crystal & space group & case & method & remark & result \\
\hline
Rb4GaBr5 & I4 & on the lattice of K4GaBr5 & r²SCAN0 & - & calculated energy band gap 5.17 eV \\
AgIn2AsS2 & I-4m2 & - & GW (G₀W₀@HSE06) & - & calculated lowest direct bandgap 0.932 eV \\
BaZnCu2P2 & No. 164 & - & HSE06 & doubtful & calculated lowest direct bandgap 0.646 eV \\
TaNb2Ru6Pt3 & C2/m & - & vdW-DF3-opt1 & - & DOS within ~0.4 eV of E_F 0.734 states/eV per atom \\
K2AuBrCl3 & Amm2 & - & optB88-vdW & doubtful: it includes the strain energy of another functional's geometry & formation energy referenced to the P4/mmm phases of K2AuBr4 and K2AuCl4 -0.634 meV per atom \\
Ti3Mo3Sb2 & R32 & - & rVV10 & - & mean atomic volume 17.2 A^3/atom \\
HfNbC & No. 160 & at the lattice parameters of TiNbC & r²SCAN & - & in-plane ρλ product 11.06 10⁻¹⁶ Ω m²; c-axis resistivity–mean free path product 8.180 10⁻¹⁶ Ω m² \\
ordered In0.5Ga0.5S0.75Se0.25 & No. 160 & biaxial ε_∥ = +1%, (0001) plane & r²SCAN+D3(BJ)+SOC & - & mean atomic volume 25.1 A^3/atom \\